Computed values

CaTaVIr₂ (I-4m2, tetragonal) by r2SCAN meta-GGA => mean Bader charge (Ca) 1.41 e, mean Bader charge (Ta) 1.28 e, mean Bader charge (V) 1.11 e, mean Bader charge (Ir) -1.90 e
NiSc₂NpO₈ (C2/m, monoclinic) by r²SCAN+U shifted to the HSE06 gap => theoretical onset above band gap 0.31 eV, onset of direct absorption at 10 per μm 3.05 eV, direct absorption at 589 nm 0.00 per μm, efficiency of an ideal solar cell 0.5 μm thick by direct absorption 13.9 %
Ba2GaSbO (P21/m) by HSE06 hybrid DFT => theoretical band gap 0.50 eV
CaZrO₃ (R-3, rhombohedral) by r2SCAN meta-GGA => distance to the next valence band 0.00 eV